C1 (CaF2-type) CoSi2 with Ti substituted on Co sites at the Σ11 (113)[1-10] symmetric tilt grain boundary, one solute atom per 0.94 nm² | r²SCAN (remark: not checked against measurements; the solute relaxes over 1 Å off that site) | impurity segregation energy at the most favourable site with respect to a substitutional lattice site in bulk CoSi2 (negative = exothermic): -1.33 eV